compound, system, theory, remark, harmonic O–H stretch wavenumber [cm-1], d_O-H [Å], QB(H) [e]
H_i in amorphous InGaZnO4 with a low mass density of 5.24 g/cm³, "charge state -1, H forms a hydroxyl on an O with three In neighbours (2.27, 2.31, 2.31 Å), nearest other O 1.67 Å from H", DFT (r2SCAN), a learned potential made the glass; this method's wavenumbers just missed their lab check, 3089, 0.997, 0.61